Ir on Hf's site in monoclinic HfO2 (P21/c) (net spin 0 μB at charge +1 and 1 μB at charge 0) was studied in r2SCAN meta-GGA (remark: the spin is unsure; a lower electronic state was found; from an extrapolated curve; such barriers missed their lab check, and real ones can be far lower), where its classical activation energy for electron capture at charge +1, from the CC diagram equals 1.58 eV. As on N's site in β-Si3N4 (P63/m) (on the N site with 3 Si neighbours at a mean 1.74 Å, net spin 0 μB at charge -2 and 1 μB at charge -3) was studied in r2SCAN meta-GGA (remark: it has rearranged away from the named sites; one charge is never the lowest (negative U); such barriers missed their lab check, and real ones can be far lower), where its classical activation energy for electron capture at charge -2, from the CC diagram equals 0.12 eV and its activation barrier for capture of an electron at charge -2, Marcus model equals 0.08 eV. Within HISS, Ag on a lattice site in Ge (net spin 1 μB at charge 0 and 2 μB at charge -1) (remark: the spin is unsure; from an extrapolated curve; such barriers missed their lab check, and real ones can be far lower) is found to have a height of the crossing point above the initial-state minimum in the configuration coordinate diagram, hole capture at q = -1 of 0.40 eV. An Au interstitial defect in alpha-Al2O3 (net spin 0 μB at charge +3 and 1 μB at charge +2, in a metastable form at charge +2) was studied in HSE06 hybrid DFT (remark: the same atoms are lower as another defect; such barriers missed their lab check, and real ones can be far lower), where its height of the crossing point above the initial-state minimum in the configuration coordinate diagram, hole capture at q = +2 equals 0.23 eV and its activation barrier for capture of a hole at charge +2, Marcus model equals 0.15 eV. Within HISS, the Al–vacancy pair in Si (net spin 1 μB at charge 0 and 2 μB at charge -1) (remark: the spin is unsure; from an extrapolated curve; such barriers missed their lab check, and real ones can be far lower) is found to have a height of the crossing point above the initial-state minimum in the configuration coordinate diagram, hole capture at q = -1 of 0.55 eV. Within HISS, a vacancy of C in 4H-SiC (P63mc) (on the quasi-cubic site of C, net spin 0 μB at charge +2 and 1 μB at charge +1) (remark: the carrier changes its orbital on the way; from an extrapolated curve; such barriers missed their lab check, and real ones can be far lower) is found to have a classical activation energy for electron capture at charge +2, from the CC diagram of 0.49 eV. A vacant O site in bixbyite In2O3 (net spin 0 μB at charge +2 and 1 μB at charge +1) was studied in HSE06 hybrid DFT (remark: from an extrapolated curve; such barriers missed their lab check, and real ones can be far lower), where its classical activation energy for electron capture at charge +2, from the CC diagram equals 0.07 eV and its activation barrier for capture of an electron at charge +2, Marcus model equals 0.08 eV. Within r2SCAN meta-GGA, N at the O position in InGaZnO4 (P2/m, no. 10) (with its cations ordered, on the O site with 2 Ga + 2 Zn neighbours at a mean 1.99 Å, net spin 1 μB at charge +2 and 2 μB at charge +1, in a metastable form at charge +1) (remark: one charge is never the lowest (negative U); a lower electronic state was found; one charge would lose its carrier to a band; from an extrapolated curve; such barriers missed their lab check, and real ones can be far lower) is found to have a classical activation energy for electron capture at charge +2, from the CC diagram of 0.32 eV, an activation barrier for capture of an electron at charge +2, Marcus model of 0.33 eV and an activation barrier for capture of a hole at charge +1, Marcus model of 0.67 eV. Pb at the Si position in alpha-quartz SiO2 (net spin 0 μB at charge 0 and 1 μB at charge -1) was studied in HSE06 hybrid DFT (remark: such barriers missed their lab check, and real ones can be far lower), where its classical activation energy for electron capture at charge 0, from the CC diagram equals 1.31 eV, its activation barrier for capture of an electron at charge 0, Marcus model equals 0.48 eV and its activation barrier for capture of a hole at charge -1, Marcus model equals 1.90 eV. Antisite N on the Al sublattice in AlN (net spin 1 μB at charge -3 and 0 μB at charge -4, in a metastable form at charge -3) was studied in DD-r²SCAN (remark: an unsure charge correction; one vibration describes it poorly; such barriers missed their lab check, and real ones can be far lower), where its classical activation energy for electron capture at charge -3, from the CC diagram equals 0.05 eV and its activation barrier for capture of an electron at charge -3, Marcus model equals 0.04 eV. Within HISS, F at the N position next to a vacant Ga site in GaN (net spin 2 μB at charge +1 and 1 μB at charge 0) (remark: the spin is unsure; from an extrapolated curve; such barriers missed their lab check, and real ones can be far lower) is found to have a classical activation energy for electron capture at charge +1, from the CC diagram of 1.00 eV and a height of the crossing point above the initial-state minimum in the configuration coordinate diagram, hole capture at q = 0 of 0.29 eV. Within r2SCAN meta-GGA, a vacant Zr site in ordered Hf0.5Zr0.5O2 (Pc, no. 7) (net spin 0 μB at charge -2 and 1 μB at charge -3, in a metastable form at charge -3) (remark: one charge is never the lowest (negative U); one vibration describes it poorly; the host also self-traps holes; from an extrapolated curve; such barriers missed their lab check, and real ones can be far lower) is found to have a height of the crossing point above the initial-state minimum in the configuration coordinate diagram, hole capture at q = -3 of 0.23 eV. Within HISS, Hg at the Si position in zinc-blende Si0.5Ge0.5 (an ordered alloy, net spin 2 μB at charge 0 and 1 μB at charge -1) (remark: the spin is unsure; the carrier changes its orbital on the way; from an extrapolated curve; such barriers missed their lab check, and real ones can be far lower) is found to have a height of the crossing point above the initial-state minimum in the configuration coordinate diagram, hole capture at q = -1 of 0.31 eV.